Computed values

clean Si(111)-2×2 with adatoms, band of the scissor of SiH2 bonded to C and Si (one mode per cell) at the reacting site after the step SiH3CH3(g) → SiH2CH3* + H* (at an adatom and the nearest rest atom (bare Si and bare Si)), lateral cell size 1.5 nm²; PBEsol (remark: not checked against measurements; the product may have lower forms); IR intensity per cell with the field normal to the surface: 0.8 km/mol
α-cristobalite SiO2(101) with 2.4 OSiMe3 and 2.4 OH per nm², band of the antisymmetric Si-O stretch of O bonded to two Si (the lower in wavenumber of 2 such; 3 modes per cell), 1.6 nm² cell; rev-vdW-DF2 (remark: not checked against measurements; one of several forms of this termination); IR intensity per cell with the field normal to the surface: 430 km/mol
β-Si3N4(0001) with 6.0 NH2 and 6.0 NH per nm², band of the symmetric N-H stretch of weakly hydrogen-bonded NH2 bonded to Si (3 modes per cell) at the reacting site before the step N-H* + Hf(OMe)4 → N-Hf(OMe)3* + MeOH, 1.5 nm² cell; PBEsol (remark: not checked against measurements; rough, from few k-points); IR band intensity per simulation cell (sum over both field directions parallel to the surface): 710 km/mol
Ge(100)-(2×1), with one H on each dimer atom, band of the rock of CH3 bonded to N (the 3rd highest in wavenumber of 3 such; 6 modes per cell) at the reacting site after the step Ge-H* + Hf(NMe2)4 → Ge-Hf(NMe2)3* + HNMe2, 1.3 nm² cell; r2SCAN+rVV10 (remark: not checked against measurements; this method's intensities are noisy on Si and Ge, and weak ones by twofold or more; the product may have lower forms); IR intensity per cell with the field normal to the surface: 5.8 km/mol